Calculated properties

In5AsSb4 (Cm)
functional: PET-MAD-S 1.6+D3(BJ) (machine-learned potential)
bulk modulus: 47 GPa